formula & space group & experiment & functional & result \\
\hline
CsAsS$_3$ & Immm & - & HSE06 & calculated lowest direct bandgap 2.41 eV \\
CdMg$_4$S$_5$ & C2/m & - & HSE06 & calculated lowest direct bandgap 3.21 eV; calculated E$_g$^SOC 3.02 eV \\
BiSr$_2$Li$_4$SbI$_2$ & R3m & - & HSE06+D3 & calculated lowest direct bandgap 2.64 eV; calculated E$_g$^SOC 0.99 eV; crystallographic density D$_x$ 4.69 g/cc; energy relative to competing phases 33 meV/atom \\
AcLuS$_3$ & Pnma & - & HSE06 & calculated lowest direct bandgap 1.49 eV \\
CsGe2SiAsP2 & C2/m & - & HSE06 & calculated lowest direct bandgap 1.74 eV \\
Al$_2$CdAgLiS$_5$ & C222 & - & HSE06 & calculated lowest direct bandgap 3.33 eV \\
SrBa$_3$C$_6$ & P2$_1$ & - & HSE06 & calculated lowest direct bandgap 1.44 eV; calculated E$_g$^SOC 1.41 eV \\
cesium magnesium triiodide & P6$_3$/mmc & band gap = 4.8 eV (CsNiCl3 type, approximate value) & HSE06 & calculated lowest direct bandgap 4.18 eV; calculated E$_g$^SOC 3.94 eV \\